Simulation summary

the (11-25) twin boundary in WC-type WC
functional: r2SCAN
remark: not checked against measurements
area-normalized excess volume: 0.23 angstrom